DFT results

CH$_{3}$O adsorbed on O-precovered Ru(0001) with 11.8 O atoms per nm², periodic surface cell of 1.02 square nanometres | optB88-vdW//rev-vdW-DF2 (remark: the same calculation in rev-vdW-DF2 missed its lab check on clean surfaces) | energy of formation from CH$_{4}$(g), H$_{2}$O(g) and H$_{2}$(g): 0.92 eV | change in E$_{ads}$ with respect to the pristine surface (positive = less strongly bound): 0.64 eV